Calculated properties

Within r²SCAN, AlAu$_{2}$Sr$_{2}$ (space group C2/c, monoclinic) is found to have a bare plasma frequency ω$_{pl}$ of 3.59 eV, a Fermi velocity v$_{F}$ (rms) of 4.68 ×10⁵ m/s, a ρ$_{0λ}$ product of 19.3 ×10⁻¹⁶ Ω m², a minimum plasma frequency of 2.81 eV, a maximum plasma frequency of 4.56 eV and a ρλ product along the best axis of 12.2 ×10⁻¹⁶ Ω m².
Ag$_{4}$IrSc$_{5}$ (space group P4/mmm, tetragonal) was studied in r²SCAN, where its bare plasma frequency ω$_{pl}$ equals 4.77 eV, its Fermi velocity v$_{F}$ (rms) equals 4.88 ×10⁵ m/s, its ρ$_{0λ}$ product equals 11.1 ×10⁻¹⁶ Ω m², its minimum plasma frequency equals 4.22 eV, its maximum plasma frequency equals 5.02 eV and its ρλ product along the best axis equals 10.2 ×10⁻¹⁶ Ω m².
ZrFeSr$_{2}$O$_{6}$ (space group Fm$\bar{3}$m, cubic) was studied in r2SCAN+U, where its bare plasma frequency ω$_{pl}$ equals 2.64 eV, its Fermi velocity v$_{F}$ (rms) equals 5.11 ×10⁵ m/s and its ρ$_{0λ}$ product equals 36.3 ×10⁻¹⁶ Ω m².
Within r²SCAN, Mn5As4 (space group I4/m) is found to have a bare plasma frequency ω$_{pl}$ of 2.46 eV, a Fermi velocity v$_{F}$ (rms) of 2.86 ×10⁵ m/s, a ρ$_{0λ}$ product of 26.5 ×10⁻¹⁶ Ω m², a minimum plasma frequency of 1.67 eV, a maximum plasma frequency of 3.55 eV and a ρλ product along the best axis of 13.8 ×10⁻¹⁶ Ω m².
Within r²SCAN, Rh$_{2}$NiLa$_{2}$Si$_{3}$ (space group Amm2, orthorhombic) is found to have a bare plasma frequency ω$_{pl}$ of 3.17 eV, a Fermi velocity v$_{F}$ (rms) of 3.90 ×10⁵ m/s, a ρ$_{0λ}$ product of 21.1 ×10⁻¹⁶ Ω m², a minimum plasma frequency of 2.73 eV, a maximum plasma frequency of 3.57 eV and a ρλ product along the best axis of 18.8 ×10⁻¹⁶ Ω m².
FeLa$_{3}$O$_{7}$ (space group Cmcm, orthorhombic) was studied in r2SCAN+U, where its bare plasma frequency ω$_{pl}$ equals 0.98 eV, its Fermi velocity v$_{F}$ (rms) equals 1.55 ×10⁵ m/s, its ρ$_{0λ}$ product equals 87.2 ×10⁻¹⁶ Ω m², its minimum plasma frequency equals 0.60 eV, its maximum plasma frequency equals 1.40 eV and its ρλ product along the best axis equals 50.3 ×10⁻¹⁶ Ω m².
Fe$_{3}$Mn$_{2}$Ge (space group I4$_{1}$/amd, tetragonal) was studied in r²SCAN, where its bare plasma frequency ω$_{pl}$ equals 2.33 eV, its Fermi velocity v$_{F}$ (rms) equals 2.24 ×10⁵ m/s, its ρ$_{0λ}$ product equals 21.8 ×10⁻¹⁶ Ω m², its minimum plasma frequency equals 2.31 eV, its maximum plasma frequency equals 2.37 eV and its ρλ product along the best axis equals 21.2 ×10⁻¹⁶ Ω m².
CoFe$_{6}$Ge (space group P4/mmm, tetragonal) was studied in r²SCAN, where its bare plasma frequency ω$_{pl}$ equals 5.25 eV, its Fermi velocity v$_{F}$ (rms) equals 4.69 ×10⁵ m/s, its ρ$_{0λ}$ product equals 11.1 ×10⁻¹⁶ Ω m², its minimum plasma frequency equals 5.15 eV, its maximum plasma frequency equals 5.42 eV and its ρλ product along the best axis equals 11.0 ×10⁻¹⁶ Ω m².
Within r²SCAN, InHf$_{2}$N (space group R3m, rhombohedral) is found to have a bare plasma frequency ω$_{pl}$ of 4.09 eV, a Fermi velocity v$_{F}$ (rms) of 5.65 ×10⁵ m/s, a ρ$_{0λ}$ product of 17.2 ×10⁻¹⁶ Ω m², a minimum plasma frequency of 3.14 eV, a maximum plasma frequency of 4.48 eV and a ρλ product along the best axis of 15.3 ×10⁻¹⁶ Ω m².
BaLaNi4Si2 (space group P-6m2) was studied in r²SCAN, where its bare plasma frequency ω$_{pl}$ equals 5.00 eV, its Fermi velocity v$_{F}$ (rms) equals 5.32 ×10⁵ m/s, its ρ$_{0λ}$ product equals 11.3 ×10⁻¹⁶ Ω m², its minimum plasma frequency equals 1.81 eV, its maximum plasma frequency equals 5.99 eV and its ρλ product along the best axis equals 7.95 ×10⁻¹⁶ Ω m².
Within r²SCAN, InHf$_{2}$ (space group I4/mmm, tetragonal) is found to have a bare plasma frequency ω$_{pl}$ of 4.65 eV, a Fermi velocity v$_{F}$ (rms) of 4.51 ×10⁵ m/s, a ρ$_{0λ}$ product of 11.4 ×10⁻¹⁶ Ω m², a minimum plasma frequency of 3.88 eV, a maximum plasma frequency of 5.00 eV and a ρλ product along the best axis of 9.82 ×10⁻¹⁶ Ω m².
Within r²SCAN, RhRuCaC$_{2}$ (space group I$\bar{4}$m2, tetragonal) is found to have a bare plasma frequency ω$_{pl}$ of 3.82 eV, a Fermi velocity v$_{F}$ (rms) of 4.78 ×10⁵ m/s, a ρ$_{0λ}$ product of 17.8 ×10⁻¹⁶ Ω m², a minimum plasma frequency of 3.38 eV, a maximum plasma frequency of 4.02 eV and a ρλ product along the best axis of 16.5 ×10⁻¹⁶ Ω m².